Calculated properties

compound; space group; case; theory; result
indium aluminum phosphide InAl₂P₃; Imm2, orthorhombic; on the lattice of InAl2As3; mBJ; theoretical electronic band gap 2.27 eV
InCuTiCl6; P312; +0.75% biaxial strain in the (0001) plane; BEEF-vdW; theoretical min. direct gap 0.520 eV
Ta₂Nb₇ intermetallic; C2/m, monoclinic; -; HSE12s; electronic density of states near the Fermi level (within about 0.2 eV) 1.203 states/eV per atom
β-PbO2; P42/mnm; +4.5% shear strain between [001] and [110]; MS1; "strain-induced change in total energy 3.763 meV/atom; shear stress τ 1.858 GPa"